Simulation summary

We ran r²SCAN+SOC on ordered Si$_{0.5}$Ge$_{0.5}$ (space group Pmma) (remark: doubtful: it includes the strain energy of another functional's geometry) and found that its formation enthalpy is 0.02 eV atom⁻¹. When ordered Hf$_{0.75}$Zr$_{0.25}$C (space group P4/mmm) is calculated with PBEsol, the formation enthalpy is -0.99 eV atom⁻¹.